Calculated properties

K on Al in FER-type silica with 0 Ge
functional: PBE-D4
binding energy of N2: 32.6 kJ/mol
binding energy of CO2: 49.8 kJ/mol
PLD: 3.9 Å